Within HSE06, a Sb–C defect pair (Sb_Si–C_i) in silicon (total spin moment of 0 μB in the +1 charge state and 1 μB in the 0 charge state) (remark: other motions may carry the capture; such barriers missed their lab check, and real ones can be far lower) is found to have an activation barrier for capture of an electron at charge +1, Marcus model of 0.19 eV.